Crystal & Symmetry & Method & c33 [GPa] & c44 [GPa] & c66 [GPa] \\
\hline
MnWO4 & P2/c & LAK & 267 & 59.9 & 29.1 \\
NaCrSi2O6 & C2/c & optB86b-vdW & 274 & 66.5 & 96.8 \\